Calculated properties

Task: estimate the PET-OMat-S+D3(BJ) (machine-learned potential) result for B substituting for Sn in chalcopyrite ZnSnP2 [I-42d] (1 in 10).
Answer: substitution energy E_sub 0.73 eV

Q: What does SevenNet-l3i5 (machine-learned potential) give for Zn at the Li position (ZnLi) (next to 4 Li and 4 Ni) in Li₂NiIn [F4̄3m] (substitution level 1/16)?
A: The substitution energy E_sub is -0.22 eV.

Task: estimate the SG4 result for Ba₂Cu₂O₃ [C2/m] (remark: without LO-TO splitting).
Answer: maximum zone-center phonon frequency (no LO-TO splitting) 758 cm⁻¹

Task: estimate the rVV10 result for MnTe2S6 [C2/m].
Answer: bulk modulus B 33 GPa

Task: estimate the r²SCAN result for a neutral N vacancy (VN) in Ti₃GeN [Cmcm] (periodic cell with 30 atoms).
Answer: N(E) within ~0.4 eV of EF 0.604 states/eV per atom

Q: What does r²SCAN give for a neutral native Ga interstitial (Gaᵢ) in MgGa₁₂ [Im3̄] (supercell of 26 atoms, under magnesium-rich conditions)?
A: The formation energy E_f is 0.63 eV.

Task: estimate the GGA-PBEsol result for the (110) face of Hf₂ZrN [Pnna] (9.4 Å thick).
Answer: surface energy σ 2.26 J/m^2

Task: estimate the HSE result for Cd substituting for Si in stannite Cu2ZnSiTe4 [I-42m] (1 in 4).
Answer: calculated largest gap near EF 0.595 eV and calculated E_LUMO − E_HOMO 0.000 eV
Experiment gives undoped Cu2ZnSiTe4 (tetragonal, I-42m) a band gap of 1.47 eV.

Task: estimate the GGA-PBEsol result for NpNi₂Si₂ [I4/mmm].
Answer: N(E) within ~0.4 eV of EF 1.685 states/eV per atom and largest local spin magnetic moment μ_spin 3.219 Bohr magnetons

Q: What does optB88-vdW give for Ca₂Cu₄SiGe [P3̄m1]?
A: The N(E) within ~0.2 eV of EF is 0.346 states/eV per atom.

Task: estimate the optB88-vdW result for BaPtO₃ [P6₃mc] (remark: doubtful: it includes the strain energy of another functional's geometry).
Answer: ΔHf -1.79 eV atom⁻¹

Q: What does AM05 give for filled skutterudite BaFe₄Sb₁₂?
A: The N(E) within ~0.4 eV of EF is 0.757 states/eV per atom, the spin polarisation of the electronic states near the Fermi level is -51.58 % and the largest local spin magnetic moment μ_spin is 0.576 Bohr magnetons.

Task: estimate the r²SCAN result for Sn at the Ga position (SnGa) in Heusler FeCo₂Ga (substitution level 1/8).
Answer: N(E) within ~0.4 eV of EF 0.418 states/eV per atom, spin polarisation of the electronic states near the Fermi level -13.82 %, total spin magnetic moment of the cell 41.75 Bohr magnetons and largest local spin magnetic moment μ_spin 3.001 Bohr magnetons

Task: estimate the r2SCAN+rVV10 result for the neutral B interstitial (Bᵢ) in Mn₃AuN [Pm3̄m] (relative to the pure elements, supercell of 35 atoms) (remark: not the ground state; doubtful: it includes the strain energy of another functional's geometry).
Answer: formation energy E_f 1.40 eV

Task: estimate the HSE result for BaMnP₂O₇ [P1̄].
Answer: calculated VBM–CBM gap 5.22 eV

Task: estimate the GGA-PBEsol result for a neutral As-on-P antisite (site 3 of 5) in TaNb7AsP7 [P2] (32-atom cell).
Answer: N(E) within ~0.4 eV of EF 0.247 states/eV per atom

Task: estimate the r²SCAN result for the (101̄0) face of ScAgSe₂ [P3̄m1] (13.4 Å thick).
Answer: electron affinity 4.48 eV

Task: estimate the GGA-PBEsol result for RhAsTe [P2₁/c].
Answer: min. optical phonon freq. at Γ (imag. as negative) 85.46 cm⁻¹

Q: What does HSE give for K₂ZnO₂ [Ibam]?
A: The calculated largest gap near EF is 3.718 eV and the calculated E_LUMO − E_HOMO is 3.718 eV.

Task: estimate the sX-LDA result for the (112̄0) face of Ca₃SeC₃ [P6̄m2] (6.1 Å thick).
Answer: IP 3.41 eV

Task: estimate the PBEsol+D3 result for a film with its surfaces parallel to the (101̄0) planes of Li₃LaAs₂ (film thickness ~11 Å).
Answer: IP 3.87 eV

Q: What does SevenNet-l3i5 (machine-learned potential) give for UPO₄Cl [Cmcm] (remark: without LO-TO splitting)?
A: The maximum zone-center phonon frequency (no LO-TO splitting) is 1002 cm⁻¹.

Q: What does r2SCAN+rVV10 give for BaIrNiAs2 [I-4m2]?
A: The calculated VBM–CBM gap is 0.00 eV.

Task: estimate the r2SCAN+SOC result for Ca₃La₂ [R3̄m].
Answer: N(E) within ~0.4 eV of EF 1.271 states/eV per atom

Task: estimate the SCAN+rVV10 result for Sc6Al2O [Fm-3m].
Answer: calculated VBM–CBM gap 0.00 eV

Task: estimate the SevenNet-0 (machine-learned potential) result for the (010) surface of Sc3In2Se6 [C2/m] (11.5 Å film).
Answer: surface energy σ 0.58 J/m^2

Q: What does GGA-PBEsol give for Zn at the Ga position (ZnGa) (site 2 of 2) in In₃Ga₂As₄Sb [R3m] (substitution level 1/8) (remark: doubtful: the moment doesn't fit the electron count, so bands are partly filled on this k-mesh)?
A: The total spin magnetic moment of the cell is 0.585 Bohr magnetons and the largest local spin magnetic moment μ_spin is 0.064 Bohr magnetons.

Q: What does r²SCAN give for TaNi5 [P2/m]?
A: The ΘD (elastic) is 434.1 K.

Q: What does SG4 give for Cs at the Ba position (CsBa) (site 2 of 3) in Ba₅La₃S₈ [R3̄m] (substitution level 1/10) (remark: doubtful: it includes the strain energy of another functional's geometry)?
A: The substitution energy E_sub is 2.09 eV.

Task: estimate the PBEsol+SOC result for the (010) surface of LaYCo2 [Amm2] (4.0 Å film).
Answer: calculated VBM–CBM gap 0.00 eV

Task: estimate the PBEsol+DMFT result for Cs₄CdFeF₈ [Cmmm].
Answer: largest persistent d-electron local moment in the paramagnet 3.920 Bohr magnetons and largest instantaneous d-shell magnetic moment 3.930 Bohr magnetons

Q: What does PET-OMAD-S (machine-learned potential) give for Y₂VIrRh₂ [C2/m]?
A: The transverse sound velocity vt of the polycrystalline aggregate is 2.380 km/s and the ΘD (elastic) is 307.8 K.